Simulation summary

## a single B adatom on Ru(0001)
transition-state theory on RPBE with r²SCAN+rVV10's prefactor results
remark: the same calculation in r2SCAN+rVV10 missed its lab check on barriers
per-path rate constant for hopping in the lowest-barrier direction at 25 °C: 42000 s⁻¹
per-path rate constant for hopping in the lowest-barrier direction at 100 °C: 2e+06 s⁻¹
per-path rate constant for hopping in the lowest-barrier direction at 250 °C: 1.7e+08 s⁻¹
per-path rate constant for hopping in the lowest-barrier direction at 400 °C: 1.9e+09 s⁻¹

## amorphous oxide with a metal composition of In:Ga:Zn = 1:2:1, O atom (neighbours Ga at 1.82 Å (which has 4 O), In at 2.09 Å (6 O), In at 2.18 Å (5 O); 2.33 Å from the defect) at interstitial H (charge -1; as H on metal; nearest metals Zn at 1.6 Å, In at 1.9 Å, Ga at 2.8 Å, In at 2.9 Å and In at 2.9 Å)
HSE06 on r²SCAN geometries results
remark: such values missed their lab check; a learned potential made the glass; usually not the lowest form at this charge
¹⁷O NMR quadrupolar coupling parameter C_Q: 5.66 MHz
asymmetry ηQ of the quadrupole coupling tensor: 0.80

## chlorinated m-HfO2(-111) (2.3 terminal Cl/nm², 6.9 bridging Cl/nm²), MoCl5 adsorbed, 1.31 nm² supercell
rev-vdW-DF2//r²SCAN+rVV10 results
remark: not checked against measurements; includes the strain of a crowded layer
molecular adsorption energy, E(surface + molecule) − E(surface) − E(molecule): -0.48 eV

## Si2=N• dangling bond near the Si3N4/polar Al0.25Ga0.75N interfaces, interface 2, Al0.25Ga0.75N (000-1) (N face)/amorphous Si3N4, d = 3.4 Å into the Si3N4
HSE06 hybrid DFT results
remark: one site in one model; this method missed its lab check
a_iso (14N, atom with the most spin, q = 0): 34.6 MHz

## α-GaN, Li-on-Ga substitution (Li_Ga), -2 charge state, 1 × 10²⁰ defects per cm³, excluding scattering by free carriers, isotropic average
r²SCAN + T-matrix and Boltzmann transport results
remark: this method missed its lab check on dopants that give free carriers; the defect's scattering is probably a little low
lattice thermal conductivity at 300 K with defect scattering from force-constant changes only: 129 W/(m K)

## amorphous InGaZnO4 of low density (5.53 g/cm³), Zn atom (bonded to 4 O; 3.21 Å from the defect) at an O vacancy holding two H (charge +2; as one H on metal and a hydroxyl; the missing O was bonded to 1 In, 1 Ga and 1 Zn; nearest metals Zn at 1.9 Å, In at 2.1 Å, Ga at 2.7 Å, Zn at 3.4 Å and Zn at 3.4 Å)
r2SCAN meta-GGA results
remark: such values missed their lab check; a learned potential made the glass
⁶⁷Zn quadrupolar coupling constant C_Q: 6.9 MHz
asymmetry ηQ of the quadrupole coupling tensor: 0.69

## Mo(321) surface reaction H* + Al(CH3)* → CH4* + Al*
rev-vdW-DF2 results
remark: this method missed its lab check; a lower path, on which other bonds change too, may exist
ΔE‡ from the separately adsorbed reactants: 1.84 eV

## beta-Ga2O3 (space group C2/m), Ge on Ga's site next to a vacancy of Ga, charge -2, on the Ga site with 4 O at 1.84 to 1.87 Å, atom: O with 2 Ga at 1.84 to 1.93 Å and 1 Ge at 1.94 Å, 1.8 Å from the defect
PBEsol ΔSCF on r²SCAN geometries results
remark: such values missed their lab check
O 1s core-level shift relative to the same site in the perfect crystal: -0.99 eV
O 1s core-level shift with respect to the site-averaged pristine bulk value: -0.88 eV

## H atom transfer from adsorbed RuH2 to the Al-terminated RuAl(100) surface, leaving RuH*
rev-vdW-DF2 results
stretched Ru-H bond length in the TS geometry (bond breaking): 2.85 Å
transition-state imaginary-mode wavenumber with immobile slab atoms, sign dropped: 160 1/cm
q_Bader(ads) at the TS: -2.13 e
ΔE_ZPE‡ for the forward reaction: -0.11 eV

## AlMo3 (space group No. 223), antisite disorder, S_LRO = 0.50, versus 1 for the ordered crystal and 0 for random site occupancy
r²SCAN on PBEsol geometries results
estimated relative weight of Al states in the Fermi-level PDOS: 1 %
estimated relative weight of Mo states in the Fermi-level PDOS: 99 %

## BuNH2 adsorbed on amorphous SiO2 with 4.1 Si-CH3 per nm², coverage 0.69 per nm², intact
HSE06-D3//r²SCAN+rVV10 results
remark: not checked against measurements; one small patch, and a learned potential made the glass
energy of adsorption, negative when adsorption is favorable: -0.68 eV

## 3-atom manganese nucleus on the surface of monolayer MoS2, unreacted adsorbed state
r²SCAN+rVV10 results
remark: this method missed its lab check; rests on an intact structure that is metastable against reacting with the surface; its magnetic state differs between methods
energy of the heaped or upright form less the flat-lying form: 0.05 eV

## zinc blende GeSi (space group No. 216), H interstitial (H_i), ordered compound, not a random alloy, M_tot(q = 0) = 1 μB, M_tot(q = -1) = 0 μB
HISS results
remark: one charge is never the lowest (negative U); such barriers missed their lab check, and real ones can be far lower
Marcus-theory energy barrier to electron capture, initial charge 0: 0.66 eV

## gas-phase dissociative electron attachment e⁻ + SeMeBr → SeMe⁻ + Br
r²SCAN-D4//ωB97X-D3(BJ) results
remark: not checked against measurements
thermodynamic threshold energy at 0 K: 0.57 eV

## Pd2Ga (space group Pnma), r2SCAN structure, axes b < a < c
r²SCAN with spin–orbit coupling + Boltzmann transport with a constant relaxation time results
remark: the same calculation in r2SCAN missed its lab check on Hall coefficients for a constant mean free path
ordinary Hall effect (OHE) coefficient in a weak a-axis magnetic field at 295 K (negative for electrons): 1.89 ×10⁻¹⁰ m³/C
weak-field ordinary Hall coefficient at 295 K with the magnetic field along the b axis: 0.471 ×10⁻¹⁰ m³/C
ordinary Hall coefficient R0 in the low-field limit (T = 295 K, H ∥ c, negative for electrons): 3.03 ×10⁻¹⁰ m³/C
ordinary Hall coefficient R0 in the weak-field limit at 295 K, averaged over directions (negative for electron-like carriers): 1.80 ×10⁻¹⁰ m³/C

## elementary step cyclo[CH2CH2CH2CH2CH2CH2]* → cyclo[CH2CH2CH2CH2CH2CH]* + H* on the Rh(111) surface
harmonic transition-state theory on r²SCAN+rVV10//rev-vdW-DF2 results
remark: the same calculation in rev-vdW-DF2 missed its lab check on barriers; the slab's lower magnetic state isn't used
log10 of the rate constant of the forward reaction in s⁻¹ at 200 °C: 7.3
log10 of the rate constant of the forward reaction in s⁻¹ at 300 °C: 8.3
log10 of the rate constant of the forward reaction in s⁻¹ at 400 °C: 9.0
log10 of the site-normalized backward rate constant in s⁻¹ at unit coverages, 300 °C: 7.2
log10 of the reactive sticking coefficient at 300 °C: 0.0